DFT results

According to r²SCAN ΔSCF on r²SCAN+rVV10 geometries, a surface Ru atom (bonded to 9 Ru, and to Ge of the adsorbate; 1.2 Å below the adsorbate-free surface's top heavy atom) beside reacted GeCl4 (split into Cl2Ge (on O and Ru) and 2 × Cl (on Ru)) on Ru(0001), with a quarter layer of O in hcp hollows (2×2) (coverage 0.99 per nm²) (remark: its lab check passed, but had no case like this; other products may be lower) has an EB(Ru 3d5/2) (EF = 0, calibrated to one experimental line) of 279.76 eV, a Ru 3d5/2 binding energy shift relative to the substrate peak of -0.23 eV, an initial-state contribution to the substrate-referenced ruthenium 3d5/2 binding-energy shift of -0.30 eV and a core-hole screening contribution to the Ru 3d5/2 BE shift relative to the substrate signal of 0.07 eV. According to PBEsol ΔSCF on r²SCAN+rVV10 geometries, a surface Ru atom (bonded to 6 Al and 4 Ru, and to Ti of the adsorbate; 0.1 Å below the adsorbate-free surface's top heavy atom) beside intact adsorbed TiF4 on clean RuAl(110) (adsorbed at a surface density of 1.00 × 10¹⁴ per cm²) (remark: its lab check passed, but had no case like this; its calibration, in a metal, may not carry over) has an EB(Ru 3d5/2) (EF = 0, calibrated to one experimental line) of 278.84 eV.